Simulation summary

Task: estimate the r²SCAN result for Bi$_\text{Ta}$ in ferroelectric LiO$_{3}$Ta in #161 (remark: this charge state isn't settled).
Answer: Bader charge of the Bi atom (defect charge +2) 2.57 e